HSE06 ΔSCF on r²SCAN+rVV10 geometries run on OH-terminated α-cristobalite SiO2(101) bearing 4.9 single Si–OH groups per square nanometer, B atom (in BClHO; bonded to O and Cl, and to O of the surface) of the adsorbed product of the step O-BCl2* + H2O → O-BCl(OH)* + HCl (earlier: BCl3 binds at O-H and loses Cl as HCl), adsorbate coverage of 0.61 per nm² (remark: not checked against measurements; the product may have lower forms) finished: EB(B 1s) − EB(B 1s of B bonded to 3 Cl in gas-phase BCl3) = -0.98 eV
r²SCAN ΔSCF run on h-boron nitride [P63/mmc], substitutional carbon impurity at the nitrogen site, at the measured lattice, charge -1, atom: B with 1 C at 1.46 Å and 2 N at 1.47 Å, 1.5 Å from the defect (remark: such values missed their lab check, which had only other elements) finished: B 1s core-level binding energy shift from the defect-free crystal = -2.89 eV, initial-state contribution to the B 1s core-level shift relative to the perfect crystal = -2.58 eV, final-state contribution to the B 1s core-level shift relative to the perfect crystal = -0.31 eV
r²SCAN ΔSCF run on silicon (Si), tellurium–boron complex (Te_Si–B_Si), charge +1, atom: B with 3 Si at 2.08 Å and 1 Te at 2.40 Å, part of the defect (remark: such values missed their lab check, which had only other elements; one k-point can split like atoms by about 0.3 eV) finished: ΔEB(B 1s) relative to B_Si (q = -1) = 1.51 eV, initial-state B 1s binding-energy shift with respect to the B_Si defect with charge -1 = 1.50 eV, B 1s XPS shift due to final-state effects (referenced to boron substituting for silicon in the -1 charge state) = 0.01 eV